Task: estimate the DFT-PBEsol result for CdIrF6 [R-3] (on the lattice of HgIrF6).
Answer: density of states within about 0.2 eV of the Fermi level 0.869 states/eV per atom, spin polarisation near the Fermi level -97.91 %, shear modulus (Hill average) 13.46 GPa, Young's modulus (Hill average) 33.43 GPa, elastic constant C11 31.57 GPa and elastic constant C12 6.73 GPa

Q: What does HSE06+D3 give for In$_3$Al$_3$Se$_2$Te$_4$ [Cm] (-1% biaxial strain in the (001) plane)?
A: The longest distance from Al to its first shell of neighbours is 2.729 Å and the strain normal to the (001) plane is 0.257 %.

Q: What does DFT (r2SCAN) give for FePd3Ag [Cmcm]?
A: The magnetic moment is 0.83 μB/atom.

Task: estimate the hybrid DFT (HSE06) result for Sr$_2$Ca$_4$SeTe$_5$ [C2/m] (-2% uniaxial strain along [010]).
Answer: calculated band gap 2.31 eV

Task: estimate the SG4 result for TiSi [Cmmm] (remark: without LO-TO splitting).
Answer: highest zone-center phonon 368 cm-1

Q: What does DFT (r2SCAN) give for Ta2Mo4C3 [C2/m] (C2/m order with 44% unlike pairs)?
A: The volume is 13.0 Å³/atom.

Q: What does PET-MAD-S 1.6+D3(BJ) (machine-learned potential) give for BeHg3S2Se2 [R3m]?
A: The bulk modulus is 57 GPa.

Task: estimate the hybrid DFT (HSE06) result for HgZn4S5 [I-4].
Answer: lattice constant a 8.718 Å, lattice constant c 5.527 Å, density 4.921 g/cm³ and mean distance to the nearest neighbour 2.370 Å

Q: What does PBEsol+DMFT give for Na$_3$Mn$_2$BiO$_6$ [C2]?
A: The largest lasting moment of a d shell in the paramagnet is 3.912 μB and the largest instantaneous moment of a d shell is 3.983 μB.

Q: What does v2-sregTM give for CdI2-type FeBr2 [P-3m1] (spins up-up-down)?
A: The density of states within about 0.4 eV of the Fermi level is 0.879 states/eV per atom, the spin polarisation near the Fermi level is -29.87 % and the largest spin moment on one atom is 3.501 μB.
When FeBr2 (P-3m1) is measured, the ordered moment is 4.2 μB (for Fe, 4.2 K).

Q: What does SCAN0 give for AsSe [P21/c] (+2% uniaxial strain along [010])?
A: The calculated smallest direct gap is 2.998 eV.

Q: What does GFN1-xTB (tight binding) give for Ga2Al2NAs3 [P-4m2] (+1.5% biaxial strain in the (001) plane)?
A: The volume is 20.0 Å³/atom.

Q: What does EAM (force field) give for TiAu$_4$ [Pnma]?
A: The elastic Debye temperature is 169.1 K.

Q: What does DFT-PBEsol give for ordered ZnSiP$_{0.5}$SbAs$_{0.5}$ [P1] (P1 order with 67% unlike pairs)?
A: The energy relative to the C2 order is -26.14 meV/atom.

Task: estimate the DFT (r2SCAN) result for Al3NP2 [P3m1] (on the lattice of Ga3NP2).
Answer: bulk modulus 99 GPa

Q: What does DFT-PBEsol give for MgScGa6 [P4/mmm]?
A: The density of states within about 0.2 eV of the Fermi level is 0.480 states/eV per atom.